* 4H-SiC, interstitial hydrogen atom neighboring arsenic on the silicon site, 4H polytype, charge +1, spin 1/2, on the quasi-cubic site of Si, about Cs symmetry, nucleus: C with 3 Si at 1.89 to 1.91 Å and 1 As at 1.92 Å, 1.92 Å from the atom with the most spin, mean of 2 alike: HSE06 hybrid DFT (remark: this charge is never the stable one) isotropic ¹³C hyperfine coupling constant 14.8 MHz, anisotropic ¹³C HFC A_aniso (A∥ = A_iso + 2A_aniso) 6.14 MHz, Voronoi spin population of the atom 0.058 electrons, s-orbital spin population in the atom's PAW sphere 0.003 electrons, integrated p spin density inside the atomic PAW sphere 0.027 electrons